First-principles data

HSE06 gives CuHg2BSe4 (space group I-4) a calculated E_g^dir of 0.76 eV.